Calculations on the gas-phase dissociation Hhfac → hfac + H (parent molecule: hexafluoroacetylacetone (enol), hfac: the neutral radical of the hexafluoroacetylacetonato ligand) with r²SCAN-D4//ωB97X-D3(BJ) (remark: not checked against measurements) yield a ΔE_diss(0 K) of 4.11 eV. Calculations on IrI(CO) → Ir(CO) + I (gas phase) with CCSD(T)//ωB97X-D3(BJ) (remark: not checked against measurements; a ground state's spin is unsure) yield a ΔE_diss(0 K) of 2.18 eV. With r²SCAN-D4//ωB97X-D3(BJ), we obtain for the gas-phase dissociation SiCpCl2 → SiCl2 + Cp (remark: not checked against measurements) a ΔE_diss(0 K) of 1.40 eV. Calculations on the gas-phase dissociation Si(SiMe3)F3 → SiF3 + SiMe3 with ωB97M-V//ωB97X-D3(BJ) (remark: not checked against measurements) yield a ΔE_diss(0 K) of 3.84 eV. With B2GP-PLYP-D3(BJ)//ωB97X-D3(BJ), we obtain for the gas-phase dissociation ZnEt(NMe2) → Zn(NMe2) + C2H5 (remark: not checked against measurements) a ΔE_diss(0 K) of 2.91 eV. With ωB97M-V//ωB97X-D3(BJ), we obtain for the loss of one Cu atom from Cu(N2) to give N2 in the gas phase (remark: not checked against measurements) a ΔE_diss(0 K) of 0.00 eV. Calculations on the gas-phase dissociation SeH(OEt) → Se(OEt) + H with r²SCAN-D4//ωB97X-D3(BJ) (remark: not checked against measurements) yield a ΔE_diss(0 K) of 2.89 eV. With PBE0-D3(BJ)//ωB97X-D3(BJ), we obtain for CrO2H2 → Cr(O)H2 + O (gas phase) (remark: not checked against measurements; the double hybrid and the other functionals disagree) a ΔE_diss(0 K) of 4.46 eV. With B2GP-PLYP-D3(BJ)//ωB97X-D3(BJ), we obtain for the gas-phase dissociation SnMe(vinyl) → Sn(vinyl) + CH3 (remark: not checked against measurements) a ΔE_diss(0 K) of 2.33 eV. With r²SCAN-D4//ωB97X-D3(BJ), we obtain for the gas-phase dissociation GeH2(NH2) → GeH2 + NH2 (remark: not checked against measurements) a ΔE_diss(0 K) of 2.64 eV. Calculations on RuHF2 → RuHF + F (gas phase) with r²SCAN-D4//ωB97X-D3(BJ) (remark: not checked against measurements; a ground state's spin is unsure) yield a ΔE_diss(0 K) of 5.06 eV. Calculations on the gas-phase dissociation HfCl(OMe) → Hf(OMe) + Cl with PBE0-D3(BJ)//ωB97X-D3(BJ) (remark: not checked against measurements; the spin-orbit correction may lower a closed shell slightly too much) yield a ΔE_diss(0 K) of 5.12 eV. Calculations on the gas-phase dissociation SiMe2F2 → SiMe2F + F with CCSD(T)//ωB97X-D3(BJ) (remark: not checked against measurements) yield a ΔE_diss(0 K) of 7.06 eV. With ωB97M-V//ωB97X-D3(BJ), we obtain for the gas-phase dissociation GeH3(CF3) → GeH2(CF3) + H (remark: not checked against measurements) a ΔE_diss(0 K) of 3.59 eV. With CCSD(T)//ωB97X-D3(BJ), we obtain for the gas-phase dissociation SiH2(iPr) → SiH(iPr) + H (remark: not checked against measurements) a ΔE_diss(0 K) of 2.88 eV. With B2GP-PLYP-D3(BJ)//ωB97X-D3(BJ), we obtain for the Mo(CO)2 + PH3 dissociation channel of the isolated Mo(CO)2(PH3) molecule (remark: not checked against measurements; a ground state's spin is unsure) a ΔE_diss(0 K) of 2.19 eV. Calculations on the gas-phase dissociation AsOI2 → AsI2 + O with B2GP-PLYP-D3(BJ)//ωB97X-D3(BJ) (remark: not checked against measurements) yield a ΔE_diss(0 K) of 3.35 eV. Calculations on the V + F dissociation channel of the isolated VF molecule with B2GP-PLYP-D3(BJ)//ωB97X-D3(BJ) (remark: not checked against measurements; a ground state's spin is unsure) yield a ΔE_diss(0 K) of 5.47 eV. Calculations on SiHF → SiF + H (gas phase) with r²SCAN-D4//ωB97X-D3(BJ) (remark: not checked against measurements) yield a ΔE_diss(0 K) of 3.01 eV. With r²SCAN-D4//ωB97X-D3(BJ), we obtain for the gas-phase dissociation RuCpCl(CO)2 → RuCp(CO)2 + Cl (remark: not checked against measurements) a ΔE_diss(0 K) of 3.31 eV. With r²SCAN-D4//ωB97X-D3(BJ), we obtain for the gas-phase dissociation Ir(CO)(PF3) → Ir(CO) + PF3 (remark: not checked against measurements) a ΔE_diss(0 K) of 1.95 eV. Calculations on the gas-phase dissociation Hf(CH2Ph)Cl3 → HfCl3 + CH2Ph with ωB97M-V//ωB97X-D3(BJ) (remark: not checked against measurements) yield a ΔE_diss(0 K) of 3.05 eV. Calculations on the TaCl5 + PH3 dissociation channel of the isolated TaCl5(PH3) molecule with PBE0-D3(BJ)//ωB97X-D3(BJ) (remark: not checked against measurements) yield a ΔE_diss(0 K) of 0.69 eV. With PBE0-D3(BJ)//ωB97X-D3(BJ), we obtain for the gas-phase dissociation ScBr → Sc + Br (remark: not checked against measurements; includes a large, rough spin-orbit shift; a ground state's spin is unsure) a ΔE_diss(0 K) of 4.09 eV. With PBE0-D3(BJ)//ωB97X-D3(BJ), we obtain for WHF → WH + F (gas phase) (remark: not checked against measurements) a ΔE_diss(0 K) of 5.49 eV. Calculations on the gas-phase dissociation Ti(vinyl)(OMe)3 → Ti(OMe)3 + C2H3 with r²SCAN-D4//ωB97X-D3(BJ) (remark: not checked against measurements) yield a ΔE_diss(0 K) of 2.77 eV. With r²SCAN-D4//ωB97X-D3(BJ), we obtain for the RuBr(CO) + CO dissociation channel of the isolated RuBr(CO)2 molecule (remark: not checked against measurements; a ground state's spin is unsure) a ΔE_diss(0 K) of 2.56 eV. With r²SCAN-D4//ωB97X-D3(BJ), we obtain for the gas-phase dissociation GeH4 → GeH3 + H (remark: not checked against measurements) a ΔE_diss(0 K) of 3.47 eV. Calculations on the gas-phase dissociation AlH3(py) → AlH3 + pyridine (py: pyridine) with PBE0-D3(BJ)//ωB97X-D3(BJ) (remark: not checked against measurements) yield a ΔE_diss(0 K) of 1.29 eV. With PBE0-D3(BJ)//ωB97X-D3(BJ), we obtain for SOCl2 → SCl2 + O (gas phase) (remark: not checked against measurements) a ΔE_diss(0 K) of 4.39 eV. With PBE0-D3(BJ)//ωB97X-D3(BJ), we obtain for HfF(OH)3 → Hf(OH)3 + F (gas phase) (remark: not checked against measurements) a ΔE_diss(0 K) of 6.76 eV. With ωB97M-V//ωB97X-D3(BJ), we obtain for the gas-phase dissociation Al(acac) → Al + acac (acac: acetylacetonato) (remark: not checked against measurements) a ΔE_diss(0 K) of 5.21 eV.